When CdTe (F-43m) is measured, the defect level above the valence band is 108 meV (for Ag, acceptor) and the defect level above the valence band is 108 meV (for Ag, acceptor, substitutional, photoluminescence). Substitutional silver on the cadmium site in cubic cadmium(II) telluride was studied in r²SCAN+rVV10 with HSE06 band edges, where its (-/0) defect level above the top of the valence band equals 0.18 eV and its (-/0) defect level below the bottom of the conduction band equals 1.39 eV.
Tellurium dissolved at low concentration in antiperovskite InSc$_{3}$N [Pm-3m, No. 221] was studied in r2SCAN (remark: it replaces In), where its ΔH$_{soln}$ (at solute saturation) equals 1.47 eV and its misfit volume ΔV equals -1.2 Å³ per solute atom.
The (010) surface plane of monoclinic Ba2RuF8 [C2/m] (top layer 2 F, then Ba2RuF4) was studied in r2SCAN, where its specific surface energy equals 0.2 J/m².
A missing ruthenium atom in RuMg$_{2}$LiH$_{7}$ [P6$_{3}$/mmc, No. 194] (in equilibrium with the phases into which the crystal would decompose) was studied in r²SCAN with HSE06 band edges (remark: further charges may be stable), where its formation energy (E$_{F}$ = E$_{g}$/2) equals 2.04 eV.
The (210) surface of MgIn$_{2}$O$_{4}$ (magnesium indate) [P4$_{1}$22, No. 91] (terminated by half a plane of Mg$_{2}$O$_{4}$ over MgIn$_{3}$O$_{4}$) was studied in r2SCAN, where its outward displacement of the outermost Mg atoms relative to the slab centre equals -0.30 Å.
a (10-1)-oriented GeS$_{2}$O$_{6}$ surface [P2$_{1}$/c, No. 14] (terminated by O over O and O, from the bulk band edges) was studied in HSE06, where its ionisation energy equals 9.2 eV.
Substitutional iron on the tantalum site in TaGaSrO$_{5}$ [C2/c, No. 15] was studied in HSE06, where its (0/+) defect level above the top of the valence band equals 0.64 eV, its (0/+) defect level below the bottom of the conduction band equals 4.58 eV, its (-/0) defect level above the top of the valence band equals 1.43 eV, its (-/0) defect level below the bottom of the conduction band equals 3.79 eV, its (2-/-) defect level above the top of the valence band equals 1.79 eV and its (2-/-) defect level below the bottom of the conduction band equals 3.44 eV.
a (011)-oriented BeB$_{2}$C$_{2}$ surface [Pmmn, No. 59] (terminated by 2 C over Be) was studied in r2SCAN, where its position of filled surface states above the valence band edge equals 0.29 eV and its isotropic surface stress f (tensile positive) equals 1.7 N/m.